We ran rev-vdW-DF2 on InAsSe in Pnma and found that its net magnetization is 0.00 Bohr magnetons per atom.
We ran r²SCAN on Tl<sub>2</sub>OsPr<sub>5</sub> in Pbam, No. 55 and found that its E<sub>form</sub> is -0.35 eV/atom.
We ran HSE on Zn<sub>5</sub>Mg<sub>3</sub>O<sub>8</sub> in P3m1, No. 156 and found that its theoretical E<sub>g</sub>^dir is 2.87 eV, its ρ is 4.61 g/cm³ and its energy above the convex hull of competing phases is 35 meV atom⁻¹.
We ran r²SCAN+rVV10 on a (101) slab of NOF<sub>3</sub> in Pnma, No. 62 (remark: perhaps lowered by a distortion) and found that its E<sub>surf</sub> is 0.06 J m-2.
We ran G₀W₀@r²SCAN on WDyN<sub>3</sub> in Pna2<sub>1</sub>, No. 33 (remark: 4f levels left out) and found that its theoretical G₀W₀ quasiparticle gap to which the spectrum is aligned is 1.95 eV and its theoretical G0W0 band gap is 1.95 eV.
When NiMgSi in Pnma, No. 62 is calculated with r²SCAN, the ω<sub>p</sub>,mid/ω<sub>p</sub>,max (principal values) is 0.82, the solar absorptivity of a planar surface is 39 %, the visible light transmittance of a film 10 nm thick is 35 %, the plasmonic quality factor −ε<sub>1</sub>/ε<sub>2</sub> at 532 nm is 0.20, the reflectivity at 532 nm is 50 % and the ΔR between polarizations at 532 nm is 13 points.
We ran r²SCAN, Reuss's bound at 300 K on zinc-blende GeSi and found that its bulk modulus (Reuss bound) at room temperature calculated with r²SCAN is 82.3 GPa.
We ran r²SCAN+rVV10 on AgCuAsP<sub>3</sub> in P2<sub>1</sub>/c, No. 14 and found that its shear modulus is 39 GPa and its E-modulus is 102 GPa.
When MgYNaF<sub>6</sub> in P3, No. 143 is calculated with r²SCAN, the bulk modulus K is 89 GPa.
When LaLuB<sub>2</sub>O<sub>6</sub> in P-1, No. 2 is calculated with r²SCAN, the theoretical E<sub>g</sub>^dir is 5.31 eV.
We ran r²SCAN on rock-salt HfN in Fm-3m, No. 225 and found that its E<sub>form</sub> is -1.88 eV/atom. When it is measured, the formation enthalpy is -1.914 eV/atom (NaCl type).
When Ba<sub>4</sub>P<sub>6</sub>N<sub>12</sub>S in I-43m, No. 217 is calculated with r²SCAN+rVV10, the bulk modulus K is 159 GPa.